Computed values

| compound | method | remark | Eth (thermochemical, 0 K) [eV] |
|---|---|---|---|
| gas-phase ion-pair formation e⁻ + Ta(OEt)4 → Ta(OEt)3⁺ + OEt⁻ + e⁻ | B2GP-PLYP-D3(BJ)//ωB97X-D3(BJ) | not checked against measurements | 7.71 |